Calculated properties

bilayer of WSiGeN4 (N-Ge-N-W-N-Si-N from the bottom) on WSi2N4 sliding from AbBcBbA BcCaCcB to AbBcBbA CaAbAaC stacking, stacking listed bottom to top, anions in uppercase, layers strained to a common in-plane lattice constant | rev-vdW-DF2 (remark: not checked against measurements; this method probably binds layers somewhat too strongly) | interlayer binding energy (in AbBcBbA BcCaCcB stacking): 22.69 meV/Å² | sliding barrier (out of AbBcBbA BcCaCcB stacking): 14.38 meV per unit cell | sliding barrier per area (out of AbBcBbA BcCaCcB stacking): 1.930 meV/Å² | sliding barrier (out of AbBcBbA CaAbAaC stacking): 9.58 meV per unit cell
bare Si0.5Ge0.5(100), with buckled dimers (p(2×2)), etch step ClF3(g) → ClF (near the surface, with no covalent bond to it) + F (on 1 Ge) + F (on 1 Si) (ClF3 breaking its Cl-F bond), 1.22 nm² cell | r2SCAN+rVV10 (remark: not checked against measurements; no saddle was found; one random arrangement of the alloy) | activation barrier with respect to the path's initial configuration: 0.00 eV
Ge [Fd-3m, #227], Ni substituting for Ge at the 90° Shockley partial, Burgers vector 1/6⟨112⟩, line along ⟨110⟩, glide plane (111), core structure: glide set, with the single-period reconstruction, one defect per 16.1 Å of line | r²SCAN | d$_{NN}$(Ni), bulk, q = -1: 2.30 angstrom | net charge on the nickel atom from Löwdin population analysis, for the bulk defect with total charge -1: 0.66 e | Hirshfeld-projected atomic moment of nickel in the bulk for defect charge -1: 1.02 μ_B
amorphous Al$_{2}$O$_{3}$ with a surface OH density of 7.2 nm⁻², Ta atom (bonded to 4 N, and to O of the surface) of intact adsorbed Ta(NtBu)(NEt2)3, adsorbed at an areal density of 0.45/nm² | r2SCAN+rVV10 (remark: one small patch, and a learned potential made the glass; the surface is metastable, as it has a lower form; at best metastable, as a reacted form is lower) | smallest bonded Ta–N distance: 1.84 angstrom | max. Ta-N bond distance: 2.04 angstrom | d(Ta–O_surf): 2.31 angstrom | vertical distance above the highest heavy atom of the adsorbate-free surface: 2.1 angstrom
H-decorated V_O near the interface of SiO$_{2}$ on relaxed (unstrained) Si$_{0.5}$Ge$_{0.5}$(001), 0.0 Å from interface 1 on the amorphous SiO$_{2}$ side | HSE06 (remark: one site in one model) | total spin magnetic moment (q = -1): 0.00 μ_B | shortest bond length of the H atom, to Si, charge state -1: 1.509 angstrom | partial charge of the hydrogen atom from intrinsic atomic orbitals, charge state -1: -0.16 e
pristine (111) facet of Ir, ordered monolayer of the carboxylic acid C5H10O2 (R-COOH → RCOO* + ½ H2, R = butyl), grafting density 5.24 molecules/nm², 1 per simulation cell | optB88-vdW on rev-vdW-DF2 geometries (remark: not checked against measurements; a thicker slab probably binds a little more strongly) | energy of reaction per attached molecule starting from the unfunctionalised substrate and the gas (negative if downhill): -1.22 eV
amorphous InGaZnO4, metal with a share of the trapped electrons at an O vacancy holding one H (charge -1; with two electrons trapped on metals) | r2SCAN ΔSCF (remark: not checked against measurements; a learned potential made the glass; without the cell's charged background, about 0.2 eV higher per unit of positive charge; some sites may ionize in a larger cell; some sites aren't minima in HSE06; some sites include a lasting rearrangement of the glass; most sites are probably less stable than at charge +1) | Ga 2p XPS binding-energy shift from the element's average in the defect-free film (mean over 36 Ga-occupied sites): -0.57 eV | lowest Ga 2p binding energy shift among 36 Ga sites with respect to the Ga average in the defect-free film: -1.14 eV | Ga 2p binding energy minus its mean over Ga atoms in the defect-free film, highest of 36 sites where the atom in question is Ga: -0.01 eV
amorphous oxide with a metal composition of In:Ga:Zn = 2:1:3, O atom (bonded to 1 In and 3 Zn; 3.56 Å from the defect) at an O vacancy (charge 0; the missing O was bonded to 1 In, 1 Ga and 2 Zn; nearest metals Zn at 1.6 Å, Zn at 1.6 Å, In at 2.0 Å, Ga at 2.3 Å and Zn at 3.3 Å) | LAK on r2SCAN geometries (remark: such values missed their lab check; a learned potential made the glass) | C_Q (e²qQ/h) of ¹⁷O: -3.13 MHz
ZrN (100) surface, bare before adsorption, with 2.4 × 10¹⁴ H atoms/cm² adsorbed, cell area 0.84 nm² | rev-vdW-DF2//r2SCAN+rVV10 | surface work function: 4.25 eV | work function change upon surface modification: 1.53 eV
gaseous MoCl4(OMe), name: tetrachloro(methoxo)molybdenum | CCSD(T)//ωB97X-D3(BJ) (remark: not checked against measurements) | adiabatic ionization energy (AIE): 8.50 eV | vertical electron affinity: 3.11 eV | EA (adiabatic): 3.66 eV | negative-ion vertical detachment energy: 3.90 eV
clean (100)-oriented TiN surface, C atom (in C6H14N; bonded to 3 H and C; one of 4 alike) of the adsorbed product of the step SiH3* → SiH2* + H* (earlier: SiH3(NiPr2) dissociates at its bond to NiPr2), adsorbed at an areal density of 0.86/nm² | r2SCAN on r2SCAN+rVV10 geometries (remark: the product may have lower forms; the hole is probably overscreened in this small cell) | atoms-in-molecules (AIM) charge on C with the core vacancy present and its charge counted: -1.08 e | adsorbate's uptake of Bader electrons in response to core ionisation (overstates the charge transfer): 0.47
pristine tungsten (110) substrate, C atom (bonded to H and 2 C, and to W of the surface) of intact adsorbed ZrCp(NMe2)3, adsorbed at an areal density of 0.88/nm² | r2SCAN ΔSCF on r2SCAN+rVV10 geometries (remark: not checked against measurements; partly dissociated, with a bond stretched by over 18%) | core-level C 1s binding-energy shift (relative to C bonded to H, 2 C and Zr in gaseous ZrCp(NMe2)3, after adding the adsorbate-free surface's work function): -1.03 eV | initial-state part of the C 1s shift (relative to C bonded to H, 2 C and Zr in gaseous ZrCp(NMe2)3, after adding the adsorbate-free surface's work function): 1.62 eV | final-state (screening) part of the C 1s shift (relative to C bonded to H, 2 C and Zr in gaseous ZrCp(NMe2)3, after adding the adsorbate-free surface's work function): -2.65 eV
α-cristobalite SiO2(101) with 4.9 single silanols per nm², band of the torsion of OH bonded to Hf (mixed with the skeletal bend at Hf bonded to Cl and four O; the lower in wavenumber of 2 such; one mode per cell) at the reacting site before the step O-HfCl(OH)2* + H2O → O-Hf(OH)3* + HCl (earlier: HfCl4 binds at O-H and loses Cl as HCl, then H2O replaces the grafted group's Cl with OH, releasing HCl (twice)), 1.6 nm² cell | r2SCAN+rVV10 (remark: less sure, as it couples to atoms that were held) | assigned motion's contribution to the vibrational band: 63 %
inward diffusion of P at the Si-terminated C54-TiSi2(111) surface, axes a < b < c, 1.5 P atoms/nm², from its most stable site up to 2.15 Å deep to that 2.15 to 4.3 Å deep | rev-vdW-DF2 (remark: not checked against measurements; the clean surface is partly reconstructed; a host atom moved far off its site; metastable, as a structure with a displaced host atom lies over 1 eV lower; the saddle leads to a state with a displaced host atom; not the effective barrier, as the route passes a lower minimum that would trap the atom) | energy of the saddle point relative to the starting site, without zero-point energy: 1.18 eV
a shorted capacitor of polar (Pca21) Hf0.5Zr0.5O2 (001) between Mo(110) electrodes, 8 cation planes thick, ordered alloy, bcc Mo strained to fit the film, single domain, polarization counted from cubic fluorite, with Ge in place of all the outermost cations at its top interface, polarized away from the top interface, planes counted from the interface that the polarization points away from | r2SCAN+rVV10 (remark: not checked against measurements; an interface reacted; the film became distorted at an interface) | average Bader charge of the cations in cation plane 7: 2.66 e | average Bader charge of the cations in cation plane 8: 2.32 e
amorphous TiSi2O6, reaction Si-O + NH3 → Si-NH2 + H-O of one molecule with one Si-O bond, at one 1.64 Å bond picked for a low transition state, with the attacked Si bonded to 4 O, and the leaving O to 1 Si and 1 Ti at an angle of 140° to the bond | r2SCAN+rVV10 (remark: a learned potential made the glass; other bonds change too) | zero-point energy correction to the pre-reaction complex energy (relative to the free gas and the empty glass): 0.12 eV